Computed values

At the HSE06 + spin-orbit coupling level, p-type transport in Y2TeO6 (P2_12_12_1) (remark: The holes are so heavy that they may hop rather than move in bands, which the calculation assumes) shows a S (300 K, doping 1e+18 cm⁻³) of 804 μV/K, a S (300 K, doping 1e+19 cm⁻³) of 605 μV/K, a S (300 K, doping 1e+20 cm⁻³) of 406 μV/K and a S (300 K, doping 1e+21 cm⁻³) of 206 μV/K.
According to r2SCAN + spin-orbit coupling, p-type transport in ZrP2O7 (Pnnm) has a S (300 K, doping 1e+18 cm⁻³) of 650 μV/K, a S (300 K, doping 1e+19 cm⁻³) of 453 μV/K, a S (300 K, doping 1e+20 cm⁻³) of 262 μV/K and a S (300 K, doping 1e+21 cm⁻³) of 109 μV/K.
According to HSE06 + spin-orbit coupling, n-type carriers in CsZn2(BO3)Cl2 (R32) has a S (300 K, doping 1e+18 cm⁻³) of -398 μV/K, a S (300 K, doping 1e+19 cm⁻³) of -208 μV/K and a S (300 K, doping 1e+20 cm⁻³) of -66 μV/K.
According to r2SCAN + spin-orbit coupling, p-type transport in ordered AgAlTe1.5S0.5 (C2) has a S (300 K, doping 1e+18 cm⁻³) of 430 μV/K, a S (300 K, doping 1e+19 cm⁻³) of 242 μV/K, a S (300 K, doping 1e+20 cm⁻³) of 112 μV/K and a S (300 K, doping 1e+21 cm⁻³) of 81 μV/K.
According to r2SCAN + spin-orbit coupling, p-type transport in Ti2Sn3O10 (Cmm2) has a S (300 K, doping 1e+18 cm⁻³) of 567 μV/K, a S (300 K, doping 1e+19 cm⁻³) of 369 μV/K, a S (300 K, doping 1e+20 cm⁻³) of 178 μV/K and a S (300 K, doping 1e+21 cm⁻³) of 50 μV/K.
According to HSE06 + spin-orbit coupling, n-type carriers in Cd4BeS5 (I-4) has a S (300 K, doping 1e+18 cm⁻³) of -290 μV/K, a S (300 K, doping 1e+19 cm⁻³) of -118 μV/K and a S (300 K, doping 1e+20 cm⁻³) of -31 μV/K.
According to r2SCAN + spin-orbit coupling, holes in ScNbCo2Bi2 (Pmn21) (remark: The undoped crystal's own electrons and holes change the coefficient by 10 μV/K or more up to 10¹⁹ per cm³ at 900 K, and the second set's often at heavier doping and lower temperature too. Those values hang on the gap, and on giving electrons and holes the same relaxation time. HSE06 gives these bands a gap of 1.01 eV) has a S (300 K, doping 1e+18 cm⁻³) of 551 μV/K, a S (300 K, doping 1e+19 cm⁻³) of 353 μV/K, a S (300 K, doping 1e+20 cm⁻³) of 162 μV/K and a S (300 K, doping 1e+21 cm⁻³) of 56 μV/K.
According to HSE06 + spin-orbit coupling, n-type carriers in Tl6TeO12 (R-3) has a S (300 K, doping 1e+18 cm⁻³) of -248 μV/K, a S (300 K, doping 1e+19 cm⁻³) of -89 μV/K and a S (300 K, doping 1e+20 cm⁻³) of -23 μV/K.
According to r2SCAN + spin-orbit coupling, n-type carriers in BaAuAs (P6_3/mmc) (remark: The undoped crystal's own electrons and holes change the coefficient by 10 μV/K or more up to 10²⁰ per cm³ at 300 K, up to 10²⁰ at 600 K and up to 10²⁰ at 900 K, and the second set's often at heavier doping and lower temperature too. Those values, of which some even have their sign reversed, hang on the overlap, and on giving electrons and holes the same relaxation time. r2SCAN can close a real gap) has a S (300 K, doping 1e+18 cm⁻³) of 14 μV/K, a S (300 K, doping 1e+19 cm⁻³) of 11 μV/K, a S (300 K, doping 1e+20 cm⁻³) of -45 μV/K and a S (300 K, doping 1e+21 cm⁻³) of -23 μV/K.
According to HSE06 + spin-orbit coupling, p-type transport in Bi2GeTe4 (R-3m) has a S (300 K, doping 1e+18 cm⁻³) of 219 μV/K, a S (300 K, doping 1e+19 cm⁻³) of 191 μV/K, a S (300 K, doping 1e+20 cm⁻³) of 117 μV/K and a S (300 K, doping 1e+21 cm⁻³) of 40 μV/K.
At the r2SCAN + spin-orbit coupling level, n-type carriers in Li3OBr antiperovskite shows a S (300 K, doping 1e+18 cm⁻³) of -499 μV/K, a S (300 K, doping 1e+19 cm⁻³) of -303 μV/K, a S (300 K, doping 1e+20 cm⁻³) of -128 μV/K and a S (300 K, doping 1e+21 cm⁻³) of -38 μV/K.
According to r2SCAN + spin-orbit coupling, p-type transport in K2YF5 (Pnma) (remark: The holes are so heavy that they may hop rather than move in bands, which the calculation assumes) has a S (300 K, doping 1e+18 cm⁻³) of 786 μV/K, a S (300 K, doping 1e+19 cm⁻³) of 588 μV/K, a S (300 K, doping 1e+20 cm⁻³) of 389 μV/K and a S (300 K, doping 1e+21 cm⁻³) of 188 μV/K.